Calculated properties

| Compound | Case | Theory | Remark | Result |
|---|---|---|---|---|
| F on N's site with added H near the interface of Si3N4 on the polar faces of GaN | 3.2 Å into the GaN from interface 1, the Ga face, (0001), of GaN against Si3N4 | r2SCAN meta-GGA | one site in one model; its depth differs with its charge; the same calculation in HSE06 missed its lab check | energy of the +3/+1 transition level relative to the valence-band edge of GaN 0.70 eV |
| V_O defect in the interface region of Al2SiO5 on GaN(0001) | 1.5 Angstrom into the amorphous Al2SiO5 layer from interface 2, the N-face (000-1) GaN/Al2SiO5 interface, site bonded to 2 Al, 1 Si | HISS | one site in one model; one charge is only metastable; the defect moves or rebonds away from this site; its rebonding leaves an atom further out short of a bond; a lower structure may be missing; the same calculation in HSE06 missed its lab check | energy of the +2/+1 transition level relative to the valence-band edge of GaN 5.01 eV |
| V_Ga near the interface of Al2O3 with the (0001) face of GaN | at a depth of 0.8 Å in GaN, measured from interface 1 between its Ga face (0001) and Al2O3 | TASK | one site in one model; one charge is only metastable; the defect moves or rebonds away from this site; includes a wider rearrangement of the stack; the same calculation in HSE06 missed its lab check | energy of the +4/+3 transition level relative to the valence-band edge of GaN -0.43 eV |
| a Ga vacancy near the interface of SiO2 on GaN(1-100) | 3.4 Å into the GaN from interface 2, at a site bonded to 4 N | r2SCAN meta-GGA | one site in one model; a metastable level in HSE06; the defect moves or rebonds away from this site; the same calculation in HSE06 missed its lab check | energy of the +3/0 transition level relative to the valence-band edge of GaN 0.23 eV |